DFT results

Al3PAsSb (Cm), in the Ga3PAsSb lattice / PET-OMat-S (machine-learned potential) / lowest optical phonon at the zone centre (negative if imaginary) 77.96 cm⁻¹
H4MgZnO4 (C2/m) / SevenNet-l3i5+D3(BJ) (machine-learned potential) / lowest optical phonon at the zone centre (negative if imaginary) 133.8 cm⁻¹